DFT results

r²SCAN gives BiNbZr (I4/mmm, #139) a DOS at EF with SOC of 0.53 per eV per atom.
r2SCAN+rVV10 gives La6PtSb2 (P-62m) a DOS at EF with SOC of 0.74 per eV per atom.
r²SCAN gives Sc3Mg2Pt3 (P63/mcm) a DOS at EF with SOC of 0.62 per eV per atom and a cohesive energy Ec including the spin-orbit interaction of 4.89 eV per atom.
r²SCAN gives NiPTa2 (Amm2, #38) a DOS at EF with SOC of 0.39 per eV per atom and a cohesive energy Ec including the spin-orbit interaction of 6.47 eV per atom.
r2SCAN+rVV10 gives MoNb2Se4Te2 (R3m, #160) a DOS at EF with SOC of 0.37 per eV per atom.
r²SCAN predicts that V5W2Cr (I4/mmm) has a DOS at EF with SOC of 1.08 per eV per atom and a cohesive energy Ec including the spin-orbit interaction of 5.23 eV per atom.
r²SCAN gives SbSc5Si2 (I4/mcm, #140) a DOS at EF with SOC of 0.73 per eV per atom.
r²SCAN predicts that Au5Pd5V2 (P-1, #2) has a DOS at EF with SOC of 0.58 per eV per atom.